Calculated properties

Formula; Symmetry; Functional; Remark; Result
Sn8AgCu; C222, no. 21; GGA-PBEsol; -; bulk modulus K 60 GPa
Al4CuTi; I4/mmm, no. 139; EAM (force field); -; lowest zone-center optical phonon frequency (negative if imaginary) -115.9 1/cm
ordered TaAl0.5Ga0.5B; Pm, no. 6; GGA-PBEsol; doubtful: it relaxed to a cell whose proportions differ from the given one's by over 8%; calculated E_g 0.00 eV
Pb4MgTe2S2Se; C2/m, no. 12; PET-OMAD-S (machine-learned potential); doubtful: the cell and its end members may not have kept one structure; enthalpy of mixing ΔH_mix from the C2/m end members MgPb4S4Se and MgPb4Te4Se 26.60 meV/atom